{"formula": "α-cristobalite SiO2(101) with 4.9 single silanols per nm², after replacing 1.2 OH per nm² by Cl", "case": "1.63 nm² surface cell", "xc": "r2SCAN+rVV10", "remark": "from a provisional projection", "average Si-O back-bond ICOHP before surface modification (bonds that stay intact, surface Si that receives 1 added Cl) [eV]": -8.98, "mean ICOHP of the intact Si–O back bonds after modification, for surface Si bonded to 1 added Cl [eV]": -8.89}
{"formula": "amorphous InGaZnO4 with 0.9 HCl nm⁻² adsorbed on the clean surface", "case": "1.16 nm² surface cell", "xc": "r2SCAN+rVV10", "remark": "from a provisional projection; one patch of a glass that a learned potential made", "average Zn-O back-bond ICOHP before surface modification (bonds that stay intact, surface Zn that receives 1 added Cl) [eV]": -2.17, "mean ICOHP of the intact Zn–O back bonds after modification, for surface Zn bonded to 1 added Cl [eV]": -1.75}